{"compound": "PtGe2Te2S2", "space_group": "C2/m", "method": "r2SCAN+rVV10", "Pt 5d electron count per atom (filled states)": 8.8, "barycentre of the filled part of the Pt 5d band referenced to the valence band edge E_v [eV]": -4.51, "Ge 4s electron count per atom (filled states)": 1.5, "barycentre of the filled part of the Ge 4s band referenced to the valence band edge E_v [eV]": -8.93, "Ge 4p electron count per atom (filled states)": 2.3, "Te 5s electron count per atom (filled states)": 1.8}
{"compound": "barium strontium arsenide (Ba2Sr3As3)", "space_group": "P6_3/mcm", "method": "r2SCAN+rVV10", "magnetic moment per atom [Bohr magnetons per atom]": 0.12}